Calculated properties

CaSb (space group P6_3/mmc) by BEEF-vdW (remark: doubtful) -> refractive index at 589 nm 1.829, absorption index k at 589 nm 1.025
wurtz-stannite Cu2ZnSiS4, Sc substitutional on Zn (Sc_Zn), substituted fraction x = 1/4 by GW (G0W0 from r2SCAN) -> calculated widest gap in the density of states around EF 1.670 eV [experimental value: undoped Cu2ZnSiS4 (orthorhombic wurtz-stannite, Pmn21): optical gap = 3.25 eV (optical band edge)]
MgZn4S4Te (space group R3m) by r2SCAN -> a 3.957 Å, unit-cell parameter c 48.46 Å
Co2PtNi9 (space group P4/mmm) by r2SCAN -> density of electronic states g(E) within roughly 0.4 eV on either side of the Fermi level 1.114 states/eV per atom, spin polarization near EF -71.20 %, largest local spin magnetic moment μ_spin 2.007 Bohr magnetons
PbCl3 (space group Fm-3m) by HSE06 -> calculated VBM–CBM gap 1.05 eV
Zr2AsN (space group P4/mmm) by PBEsol -> density of electronic states g(E) within roughly 0.2 eV on either side of the Fermi level 0.425 states/eV per atom, Fermi-surface average of vF 7.478 10⁵ m/s, G_VRH 90.08 GPa, E_Hill 228.9 GPa, elastic tensor component C11 280.9 GPa, elastic tensor component C12 157.9 GPa
Zr4Co(010) (space group Ibam), slab thickness = 12.6 Å by PBEsol -> work function φ 3.52 eV
Ta6Nb(100) (space group C2/m), slab thickness = 5.1 Å by PBEsol -> surface energy γ 2.86 J m-2
LaY5Al4(110) (space group P4/mmm), slab thickness = 10.0 Å by PBEsol -> surface energy γ 1.15 J m-2
Cs3BAs2 (space group C2/c) by PBEsol -> formation energy per atom -0.35 eV atom⁻¹
AmI2(001) (space group P2_1/c), slab thickness = 7.6 Å by HISS -> magnetic moment per atom 2.33 Bohr magnetons per atom
Hg5SSeTe3 (space group Cm), neutral missing Hg atom (v_Hg) (next to 4 Te), vs. pure elements, 30 atoms/cell by LDA (remark: doubtful: it includes the strain energy of another functional's geometry) -> formation energy E_f 1.99 eV
Bi2MoO6 (space group P42/mnm), V substituting for Mo, 1 in 4 by PET-OMAD-S (machine-learned potential) -> ΔE_sub 0.08 eV
ScZr7 (space group Immm), (010) surface, 9.8 Å film by PET-OMAD-S (machine-learned potential) -> surface energy γ 1.81 J m-2
Ba2Ag2AsSb (space group P-6m2), neutral missing As atom (v_As), 24 atoms/cell by MS-B86bl (remark: doubtful: the moment doesn't fit the electron count, so bands are partly filled on this k-mesh) -> net spin magnetisation per cell 0.554 Bohr magnetons, largest local spin magnetic moment μ_spin 0.020 Bohr magnetons
Ga2AlN2As(100) (space group Imm2), slab thickness = 6.8 Å by PBEsol -> density of electronic states g(E) within roughly 0.2 eV on either side of the Fermi level 0.101 states/eV per atom
PtB (space group P-3m1) by HISS+SOC -> calculated VBM–CBM gap 0.00 eV
Zr5Mo(101) (space group P4/mmm), slab thickness = 6.4 Å by SOGGA -> density of electronic states g(E) within roughly 0.2 eV on either side of the Fermi level 1.403 states/eV per atom
MgVPd14 (space group P4/mmm), Cu substitutional on Pd (Cu_Pd) (site 1 of 5), substituted fraction x = 1/28 by r2SCAN -> a 5.492 Å, unit-cell parameter c 7.837 Å, mean distance between the dopant and its 12 nearest neighbours 2.754 Å, change in cell volume per atom -0.548 %
Sc2Pd2Ge3 (space group P2_1/m), neutral H interstitial defect (H_i), 28 atoms/cell by PBEsol -> density of electronic states g(E) within roughly 0.4 eV on either side of the Fermi level 0.429 states/eV per atom
NaBiHf2O6 (space group R3), neutral H interstitial defect (H_i), vs. pure elements, 40 atoms/cell by PBEsol -> formation energy E_f 1.42 eV
Fr2NbSeBr5 (space group I4mm) by PBEsol -> G_VRH 5.65 GPa, E_Hill 14.52 GPa, elastic tensor component C11 21.45 GPa, elastic tensor component C12 5.18 GPa, elastic tensor component C13 8.07 GPa
HfVAu4(110) (space group P4/mmm), slab thickness = 7.4 Å by HSE06 (remark: doubtful: it includes the strain energy of another functional's geometry) -> surface energy γ 1.18 J m-2
Y2MnNi4P3 (space group P-4m2), neutral Ni vacancy (site 2 of 3), 40-atom cell by r2SCAN+rVV10 -> density of electronic states g(E) within roughly 0.4 eV on either side of the Fermi level 0.512 states/eV per atom, spin polarization near EF 1.88 %, net spin magnetisation per cell 16.21 Bohr magnetons, largest local spin magnetic moment μ_spin 3.665 Bohr magnetons
BeTl2GeTe4 (space group I-42m) by PBEsol -> V/N 28.4 Å3/atom
Ga5AlN4P2 (space group R3), B substitutional on Ga (B_Ga) (next to 4 N), substituted fraction x = 1/10 by HSE06 -> ΔE_sub 3.08 eV
Sn4S7O (space group R3) by r2SCAN -> V/N 19.7 Å3/atom
GeSi7C7Sn (space group P3m1), Ga substituting for Si (site 4 of 7), 1 in 21 by HSE06 -> density of electronic states g(E) within roughly 0.4 eV on either side of the Fermi level 0.053 states/eV per atom
AuAl (space group I4/mcm) by r2SCAN -> V/N 22.9 Å3/atom
WMo5N6 (space group R32), neutral missing Mo atom (v_Mo) (site 3 of 3), 48 atoms/cell by PBEsol -> density of electronic states g(E) within roughly 0.4 eV on either side of the Fermi level 0.487 states/eV per atom
TaNi3 (space group Pm-3n), neutral Ni vacancy, 32-atom cell, Ni-rich by optPBE-vdW (remark: doubtful: it includes the strain energy of another functional's geometry) -> formation energy E_f 1.12 eV
Sc7As2Te2 (space group Imm2) by r2SCAN -> a 3.866 Å, b 14.37 Å, unit-cell parameter c 8.749 Å